Simulation summary

Compound; Space group; System; Method; Remark; Result
Ba3MoO5; I4/mcm, no. 140; double counting: following, bands: pbesol, kelvin: 600; PBEsol+DMFT at 600 K, paramagnetic; -; "DMFT band gap in the paramagnetic phase 0.9 eV; DMFT long-time local moment along one axis in the paramagnetic state, maximum over sites 1.65 μ_B; largest equal-time local moment along one axis in DMFT 2.06 μ_B"
Ba2LuO5; P1, no. 1; -; DFT-r2SCAN; the magnetic order is undecided; magnetic moment 0.06 μB per atom